Computed values

## SbI (space group C2/m, #12)
optB86b-vdW results
cell volume per atom: 38 A^3/atom

## CrTiO4 (space group I41md, #109)
r²SCAN+U results
total magnetic moment per atom: 0.3 μ_B/atom